{"formula": "fluorinated MgO(111), with 13.1 bridging F per nm²", "case": "recoil ejection of Mg from the surface, kick along the outward normal to the Mg atom, which has 3 Mg-O and 3 Mg-F bonds to the surface and lies 0.96 Å below the highest atom, 0.91 nm² cell at 0 K", "xc": "r2SCAN molecular dynamics", "remark": "not checked against measurements", "outward kinetic energy left to the Mg once it has escaped (estimated after a recoil of 16.58 eV) [eV]": 0.82, "outward kinetic energy left to the Mg once it has escaped (estimated after a recoil of 18 eV) [eV]": 2.40}